Q: What does DFT (r2SCAN) give for Ga<sub>5</sub>Al<sub>4</sub>As<sub>5</sub>Te<sub>6</sub> [#5]?
A: The net magnetic moment μ is 0.00 μ_B/atom.